* 3C-SiC (F-43m) with Te on 6.25% of the C sites (3.0×10²¹ cm⁻³), periodic array of neutral dopants, at the undoped r2SCAN lattice, no spin-orbit coupling: r2SCAN (remark: not checked against measurements) mean energy of the Te p level in the valence band (above the valence band edge) -0.83 eV, bottom of the Te p level in the valence band (above the valence band edge) -1.13 eV, top of the Te p level in the valence band (above the valence band edge) -0.33 eV, filling of the Te p level in the valence band 100 %, share on Te of the Te p level in the valence band 28 %